DFT results

- ordered MgS0.5Se0.5 in Cm: r²SCAN electron effective mass 0.25 m_e
- BaLa3Sb3S in P-6m2, at 1.5 gigapascals: GGA-PBE theoretical direct gap Eg,dir 1.087 eV
- MoReSe4, sheet: r²SCAN density of electronic states g(E) within roughly 0.2 eV on either side of the Fermi level 0.457 states/eV per atom
- TaMoSe4 in P-6m2: LDA density of electronic states g(E) within roughly 0.2 eV on either side of the Fermi level 0.446 states/eV per atom
- intermetallic FeCo3Pt2 in P3m1: EAM (force field) C44 54.82 GPa, polycrystalline Poisson's ratio ν (Hill average) 0.376, longitudinal sound speed in the polycrystalline material 4.419 km s⁻¹, S-wave velocity of the polycrystalline material 1.968 km s⁻¹, elastic Debye temperature θD 284.9 K
- HfV4S5Se5 in P3m1, at 4 gigapascals: PBE+D3(BJ) unit-cell parameter a 3.276 angstrom, lattice parameter c 27.60 angstrom, density 6.067 g cm⁻³, ⟨dNN⟩ 2.421 angstrom, distance from sulfur to the closest atom in its first coordination shell 2.338 angstrom, first-shell S bond distance (max.) 2.356 angstrom
- TiFe in Pm-3m, +1.2% biaxial strain in the (001) plane: r²SCAN (remark: without LO-TO splitting) highest Γ-point phonon frequency 251 cm-1
- tantalum platinum selenide (TaPtSe4) in P2/m: rVV10 ΔEf -0.43 eV/atom
- cadmium nickel oxide (CdNiO2) in R-3m: BLYP (remark: doubtful) density of electronic states g(E) within roughly 0.2 eV on either side of the Fermi level 0.061 states/eV per atom, degree of spin polarisation around EF 43.37 %
- Bi2AlSbTe6, sheet: GGA-PBE theoretical energy band gap 0.68 eV
- CsMgBi in P4/nmm: GGA-PBEsol (remark: doubtful) static dielectric constant κ 14.6
- SnGeSi4O12 in C2, at 2 gigapascals: PET-OMat-S+D3(BJ) (machine-learned potential) V/N 12.8 Å³ per atom